With r2SCAN+rVV10, we obtain for a free-standing (111) film of 8 cation layers cut from non-polar orthorhombic (Pbcn) Hf0.5Zr0.5O2 (indexed on a 4.9 × 5.7 × 5.2 Å cell, Hf and Zr in alternate planes, bare) (remark: not checked against measurements; it may have no barrier to the lower form; only metastable) an average M–O_2c bond length at the lower-vacuum-level surface of 1.99 Å, an avg. O Bader charge (bound to 2 cations, lower-E_vac face) of -1.27 e, an average M–O_3c bond length at the lower-vacuum-level surface of 2.13 Å and an avg. O Bader charge (bound to 3 cations, lower-E_vac face) of -1.35 e.

Calculations on a free-standing (001) film of 6 cation layers cut from tetragonal (P42/nmc) HfO2 (indexed on a 3.6 × 3.6 × 5.2 Å cell, with 4 H2O taken up on each face per 25 Å² cell) with r2SCAN+rVV10 (remark: not checked against measurements; it may have no barrier to the lower form; only metastable) yield a mean cation–O bond length for 2-coordinate O at the surface of 2.02 Å, a mean QTAIM charge of surface O with 2 nearest-neighbour cations of -1.27 e, a mean cation–O bond length for 4-coordinate O at the surface of 2.21 Å, a mean QTAIM charge of surface O with 4 nearest-neighbour cations of -1.33 e, a mean surface M–(μ_2-OH) distance of 2.23 Å and an average Bader charge per surface OH group with 2 cation neighbors of -0.69 e.